Simulation summary

Q: What does DFT (PBEsol) give for the neutral I self-interstitial (I<sub>i</sub>) in trigonal cesium lithium chromium iodide Cs<sub>2</sub>LiCrI<sub>6</sub> (P-3m1) (30-atom cell, from the pure elements)?
A: The formation enthalpy is 1.08 eV.

Task: estimate the r2SCAN meta-GGA result for the neutral Ti self-interstitial (Ti<sub>i</sub>) in cubic titanium tin oxide Ti<sub>6</sub>Sn<sub>2</sub>O (Fm-3m) (36-atom cell, from the pure elements).
Answer: formation enthalpy 3.98 eV

Q: What does HSE06 hybrid DFT give for a neutral Y-on-Sn antisite (Y<sub>Sn</sub>) in tetragonal intermetallic La<sub>2</sub>YSn (P4/mmm) (32-atom cell, from the pure elements) (remark: doubtful: it includes the strain energy of another functional's geometry)?
A: The formation enthalpy is 2.87 eV.

Task: estimate the DFT (PBEsol) result for a neutral Al vacancy (V<sub>Al</sub>) (site 2 of 2) in monoclinic zinc aluminum tin nitride Zn<sub>3</sub>Al<sub>2</sub>Sn<sub>3</sub>N<sub>8</sub> (Pm) (32-atom cell, from the pure elements).
Answer: formation enthalpy 6.39 eV

Q: What does r2SCAN meta-GGA give for a neutral Zr-on-Mg antisite (Zr<sub>Mg</sub>) in tetragonal intermetallic MgZr<sub>3</sub>Ti<sub>2</sub> (P4/mmm) (24-atom cell, from the pure elements)?
A: The formation enthalpy is 0.84 eV.

Task: estimate the r2SCAN meta-GGA result for a neutral Al vacancy (V<sub>Al</sub>) in monoclinic intermetallic Nb<sub>2</sub>Mo<sub>4</sub>IrAl (Pm) (32-atom cell, from the pure elements).
Answer: formation enthalpy 3.87 eV

Task: estimate the rev-vdW-DF2 result for a neutral In-on-Pd antisite (site 1 of 2) in CaPd6In6 (C2/m) (26-atom cell, from the pure elements) (remark: doubtful: it includes the strain energy of another functional's geometry).
Answer: formation enthalpy 1.04 eV

Q: What does PET-MAD-S 1.6 (machine-learned potential) give for a neutral Mg vacancy (next to 4 In and 6 Mg) in Mg7In2Ga (P3m1) (70-atom cell, from the pure elements)?
A: The formation enthalpy is 0.82 eV.

Q: What does DFT (PBEsol) give for a neutral Cu vacancy (V<sub>Cu</sub>) in monoclinic barium copper hafnium sulfide Ba<sub>2</sub>Cu<sub>2</sub>HfS<sub>5</sub> (C2/m) (30-atom cell, from the pure elements)?
A: The formation enthalpy is 0.99 eV.

Task: estimate the r2SCAN meta-GGA result for a neutral Al vacancy (V<sub>Al</sub>) (7-fold site) in monoclinic calcium aluminum silicide Ca<sub>2</sub>Al<sub>3</sub>Si<sub>4</sub> (P2<sub>1</sub>) (36-atom cell, from the pure elements) (remark: doubtful).
Answer: formation enthalpy -0.27 eV

Task: estimate the HSE06 hybrid DFT result for a neutral Pt vacancy (V<sub>Pt</sub>) (14-fold site) in rhombohedral intermetallic Sc<sub>4</sub>Pt<sub>3</sub>Ag (R-3m) (32-atom cell, from the pure elements) (remark: doubtful: it includes the strain energy of another functional's geometry).
Answer: formation enthalpy 2.89 eV

Q: What does r2SCAN meta-GGA give for a neutral Al vacancy (V<sub>Al</sub>) (site 4 of 5) in monoclinic InAl<sub>5</sub>As<sub>5</sub>Sb (Cm) (36-atom cell, from the pure elements) (remark: doubtful)?
A: The formation enthalpy is 3.53 eV.